First-principles data

monoclinic ZrO2, rhodium incorporated on the zirconium sublattice (Rh_Zr), net spin 1 μB at charge -4 and 0 μB at charge -5, in a metastable form at charge -4 by DD-r2SCAN + one-dimensional multiphonon theory with HSE06 coupling (remark: one charge is never the lowest (negative U); it has rearranged away from the named sites; a lower electronic state was found; one vibration describes it poorly; the repulsion is overstated; such values missed their lab check badly, and real capture can be far faster) -> σ_n(T = 300 K) for direct multiphonon capture of an electron at a defect of charge -4 1.5e-23 cm²
monoclinic HfO2 (P2_1/c), iridium incorporated on the hafnium sublattice (Ir_Hf), net spin 1 μB at charge -4 and 0 μB at charge -5, in a metastable form at charge -4 by DD-r2SCAN + one-dimensional multiphonon theory with HSE06 coupling (remark: it has rearranged away from the named sites; one charge is never the lowest (negative U); an unsure charge correction; the repulsion is overstated; such values missed their lab check badly, and real capture can be far faster) -> σ_n(T = 300 K) for direct multiphonon capture of an electron at a defect of charge -4 5.1e-22 cm²
4H-SiC (P63mc), Cu on Si's site, on the hexagonal site of Si, net spin 3 μB at charge 0 and 2 μB at charge -1 by r2SCAN + one-dimensional multiphonon theory with HSE06 coupling (remark: other routes probably dominate; such values missed their lab check badly, and real capture can be far faster) -> hole capture cross section by direct multiphonon emission at room temperature for the defect in charge state -1 3.1e-20 cm²
beta-Si3N4, carbon at an interstitial site (C_i), net spin 1 μB at charge -3 and 0 μB at charge -4, in a metastable form at charge -3 by HISS + one-dimensional multiphonon theory with HSE06 coupling (remark: one charge is never the lowest (negative U); the same atoms are lower as another defect; an unsure charge correction; the repulsion is overstated; such values missed their lab check badly, and real capture can be far faster) -> σ_n(T = 300 K) for direct multiphonon capture of an electron at a defect of charge -3 4.2e-23 cm²
α-Al2O3 (R-3c), cobalt at an interstitial site (Co_i), net spin 1 μB at charge 0 and 0 μB at charge -1 by HISS + one-dimensional multiphonon theory with HSE06 coupling (remark: one charge is never the lowest (negative U); a lower electronic state was found; one vibration describes it poorly; depends on where the coupling is taken; such values missed their lab check badly, and real capture can be far faster) -> σ_n(T = 300 K) for direct multiphonon capture of an electron at a defect of charge 0 3.5e-20 cm²
α-quartz SiO2 (P3221), interstitial Ir, net spin 2 μB at charge +1 and 1 μB at charge 0, in a metastable form at charge +1 by HSE06 + one-dimensional multiphonon theory (remark: other routes probably dominate; depends on where the coupling is taken; such values missed their lab check badly, and real capture can be far faster) -> σ_n(T = 300 K) for direct multiphonon capture of an electron at a defect of charge +1 7.4e-20 cm², σ_n(T = 150 K) for direct multiphonon capture of an electron at a defect of charge +1 7.8e-20 cm², σ_n(T = 450 K) for direct multiphonon capture of an electron at a defect of charge +1 1.1e-19 cm², electron capture coefficient C_n at room temperature by direct multiphonon capture, initial charge state +1 1.2e-12 cm³/s, E_a of the electron capture cross section around 300 K, defect initially in charge state +1 0.01 eV
diamond cubic Si (Fd-3m), arsenic-carbon pair (As_Si–C_i), net spin 1 μB at charge 0 and 0 μB at charge -1 by r2SCAN + one-dimensional multiphonon theory with HSE06 coupling (remark: it has rearranged away from the named sites; other routes probably dominate; such values missed their lab check badly, and real capture can be far faster) -> σ_n(T = 300 K) for direct multiphonon capture of an electron at a defect of charge 0 2.3e-15 cm²
wurtzite GaN (P6_3mc), gallium on the nitrogen site (Ga_N), net spin 0 μB at charge +4 and 1 μB at charge +3 by HSE06 + one-dimensional multiphonon theory (remark: one charge is never the lowest (negative U); other routes probably dominate; the repulsion is overstated; depends on where the coupling is taken; such values missed their lab check badly, and real capture can be far faster) -> hole capture cross section by direct multiphonon emission at room temperature for the defect in charge state +3 1.3e-22 cm², hole capture cross section by direct multiphonon emission at 150 K for the defect in charge state +3 1.6e-24 cm², hole capture cross section by direct multiphonon emission at 450 K for the defect in charge state +3 1.1e-21 cm², hole capture coefficient C_p at room temperature by direct multiphonon capture, initial charge state +3 1.3e-15 cm³/s, apparent activation energy E_σ for hole capture at charge +3, from the cross-section near 300 K 0.15 eV
diamond (C), substitutional arsenic impurity (As_C), net spin 0 μB at charge +1 and 1 μB at charge 0 by HISS + one-dimensional multiphonon theory with HSE06 coupling (remark: from an extrapolated curve; near or past the s-wave limit, so it only shows fast capture; such values missed their lab check badly, and real capture can be far faster) -> σ_n(T = 300 K) for direct multiphonon capture of an electron at a defect of charge +1 2.5e-13 cm²
hexagonal La2O3 (P-3m1), missing oxygen atom (v_O), on the O site with 6 La neighbours at a mean 2.73 Å, net spin 0 μB at charge +2 and 1 μB at charge +1, in a metastable form at charge +2 by HSE06 + one-dimensional multiphonon theory (remark: from an extrapolated curve; other routes probably dominate; depends on where the coupling is taken; such values missed their lab check badly, and real capture can be far faster) -> σ_n(T = 300 K) for direct multiphonon capture of an electron at a defect of charge +2 4.9e-18 cm², σ_n(T = 150 K) for direct multiphonon capture of an electron at a defect of charge +2 4.1e-19 cm², σ_n(T = 450 K) for direct multiphonon capture of an electron at a defect of charge +2 2.4e-17 cm², electron capture coefficient C_n at room temperature by direct multiphonon capture, initial charge state +2 5.7e-11 cm³/s, E_a of the electron capture cross section around 300 K, defect initially in charge state +2 0.11 eV
ordered Hf0.5Zr0.5O2 (Pc), magnesium incorporated on the hafnium sublattice (Mg_Hf), net spin 1 μB at charge -1 and 0 μB at charge -2 by r2SCAN + one-dimensional multiphonon theory with HSE06 coupling (remark: one charge is never the lowest (negative U); the host also self-traps holes; from an extrapolated curve; near or past the s-wave limit, so it only shows fast capture; such values missed their lab check badly, and real capture can be far faster) -> hole capture cross section by direct multiphonon emission at room temperature for the defect in charge state -2 8.5e-14 cm²
zincblende GaAs (F-43m), platinum incorporated on the gallium sublattice (Pt_Ga), net spin 1 μB at charge 0 and 0 μB at charge -1 by r2SCAN + one-dimensional multiphonon theory with HSE06 coupling (remark: the spin is unsure; a lower electronic state was found; from an extrapolated curve; other routes probably dominate; such values missed their lab check badly, and real capture can be far faster) -> σ_n(T = 300 K) for direct multiphonon capture of an electron at a defect of charge 0 1.9e-21 cm², hole capture cross section by direct multiphonon emission at room temperature for the defect in charge state -1 7.4e-18 cm²
monoclinic Ga2O3, missing gallium atom (v_Ga), on the Ga site with 4 O neighbours at a mean 1.84 Å, net spin 2 μB at charge -1 and 1 μB at charge -2, in a metastable form at charge -1 by HISS + one-dimensional multiphonon theory with HSE06 coupling (remark: one charge is never the lowest (negative U); from an extrapolated curve; such values missed their lab check badly, and real capture can be far faster) -> σ_n(T = 300 K) for direct multiphonon capture of an electron at a defect of charge -1 3.6e-22 cm²
InGaZnO4 (P2/m), S on O's site, with its cations ordered, on the O site with 1 Ga + 3 In neighbours at a mean 2.15 Å, net spin 0 μB at charge +6 and 1 μB at charge +5, in a metastable form at charge +6 by DD-r2SCAN + one-dimensional multiphonon theory with HSE06 coupling (remark: it has rearranged away from the named sites; the same atoms are lower as another defect; one charge is never the lowest (negative U); an unsure charge correction; the carrier changes its orbital on the way; from an extrapolated curve; near or past the s-wave limit, so it only shows fast capture; such values missed their lab check badly, and real capture can be far faster) -> σ_n(T = 300 K) for direct multiphonon capture of an electron at a defect of charge +6 7.6e-13 cm²
bixbyite In2O3 (Ia-3), missing indium atom (v_In), on the In site with 6 O neighbours at a mean 2.19 Å, net spin 2 μB at charge +1 and 1 μB at charge 0 by HSE06 + one-dimensional multiphonon theory (remark: the same atoms are lower as another defect; the carrier changes its orbital on the way; other routes probably dominate; depends on where the coupling is taken; such values missed their lab check badly, and real capture can be far faster) -> σ_n(T = 300 K) for direct multiphonon capture of an electron at a defect of charge +1 1e-15 cm², σ_n(T = 150 K) for direct multiphonon capture of an electron at a defect of charge +1 5.8e-16 cm², σ_n(T = 450 K) for direct multiphonon capture of an electron at a defect of charge +1 1.5e-15 cm², electron capture coefficient C_n at room temperature by direct multiphonon capture, initial charge state +1 2.6e-08 cm³/s, E_a of the electron capture cross section around 300 K, defect initially in charge state +1 0.03 eV
CuAu-I ordered InGaAs2 (P-4m2), Pt on Ga's site, net spin 0 μB at charge +1 and 1 μB at charge 0 by r2SCAN + one-dimensional multiphonon theory with HSE06 coupling (remark: the spin is unsure; other routes probably dominate; such values missed their lab check badly, and real capture can be far faster) -> σ_n(T = 300 K) for direct multiphonon capture of an electron at a defect of charge +1 4.3e-21 cm²
zircon-type HfSiO4, missing silicon atom (v_Si), net spin 4 μB at charge +2 and 3 μB at charge +1, in a metastable form at charge +1 by HISS + one-dimensional multiphonon theory with HSE06 coupling (remark: the same atoms are lower as another defect; depends on where the coupling is taken; such values missed their lab check badly, and real capture can be far faster) -> hole capture cross section by direct multiphonon emission at room temperature for the defect in charge state +1 1e-21 cm²
wurtzite AlN, beryllium-vacancy pair (Be_Al–v_Al), net spin 1 μB at charge -1 and 0 μB at charge -2 by DD-r2SCAN + one-dimensional multiphonon theory with HSE06 coupling (remark: the spin is unsure; may be a broken-symmetry spin state; the pair isn't bound at some charges; from an extrapolated curve; other routes probably dominate; such values missed their lab check badly, and real capture can be far faster) -> hole capture cross section by direct multiphonon emission at room temperature for the defect in charge state -2 9.2e-23 cm²